First-principles data

zincblende HgSe, ε_biax = +2.4% in the (111) plane, all other strains zero | DFT (PBE) | energy difference ΔE with respect to the unstrained lattice: 10.25 meV per atom | ⟨σ_∥⟩ (tension positive): 2.115 GPa
HfSTe, sheet, +0.5% in-plane biaxial strain | DFT-LDA | energy difference ΔE with respect to the unstrained lattice: 0.021 meV per atom | mean in-plane 2D stress (positive = tensile): 0.300 N/m
VNb₂TaC₄ [No. 160], uniaxial strain ∥ [0001]: +1.5% | MACE-MPA-0 (machine-learned potential) | energy difference ΔE with respect to the unstrained lattice: 2.838 meV per atom | tension-positive uniaxial stress: 5.611 GPa
TiTaAl6 [P4/mmm], +1% biaxial strain in the (001) plane | EAM (force field) (remark: doubtful: it relaxed to a cell whose proportions differ from the given one's by over 8%) | energy difference ΔE with respect to the unstrained lattice: 0.571 meV per atom | ⟨σ_∥⟩ (tension positive): 0.609 GPa
Ga2AlN2P [P3m1], +1.5% biaxial strain in the (0001) plane, other dimensions held | PET-MAD-S 1.6 (machine-learned potential) | energy difference ΔE with respect to the unstrained lattice: 6.058 meV per atom | ⟨σ_∥⟩ (tension positive): 4.566 GPa
ordered Cd₀.₅Hg₀.₅Se₀.₅Te₀.₅ [No. 160], uniaxial [0001] strain of +1%, laterally clamped | PET-OMAD-S (machine-learned potential) | energy difference ΔE with respect to the unstrained lattice: 0.709 meV per atom | tension-positive uniaxial stress: 0.716 GPa
ordered Ge₀.₁Si₀.₉ [No. 160], biaxial ε_∥ = -1.5%, (0001) plane | GFN1-xTB (tight binding) | energy difference ΔE with respect to the unstrained lattice: 5.732 meV per atom | ⟨σ_∥⟩ (tension positive): -2.826 GPa
Ta₃Ru₂Rh₂Co₅ [No. 25], biaxial ε_∥ = -1.5%, (001) plane | MACE-MPA-0 (machine-learned potential) | energy difference ΔE with respect to the unstrained lattice: 6.873 meV per atom | ⟨σ_∥⟩ (tension positive): -5.665 GPa
HfZrO4 [P-4m2], +2.4% biaxial strain in the (001) plane | DFT (PBE) | energy difference ΔE with respect to the unstrained lattice: 20.99 meV per atom | ⟨σ_∥⟩ (tension positive): 12.06 GPa
w-InN, biaxial ε_∥ = +1%, (0001) plane | DFT (PBEsol) | energy difference ΔE with respect to the unstrained lattice: 2.104 meV per atom | ⟨σ_∥⟩ (tension positive): 2.438 GPa
Al₇P₃As₄ [No. 5], biaxial ε_∥ = -2%, (001) plane | SevenNet-l3i5 (machine-learned potential) | energy difference ΔE with respect to the unstrained lattice: 6.894 meV per atom | ⟨σ_∥⟩ (tension positive): -2.524 GPa
Y₃Sc₂GaN₆ [No. 156], ε_biax = +1.6% in the (112̄0) plane, all other strains zero | MACE-MPA-0 (machine-learned potential) | energy difference ΔE with respect to the unstrained lattice: 8.122 meV per atom | ⟨σ_∥⟩ (tension positive): 5.159 GPa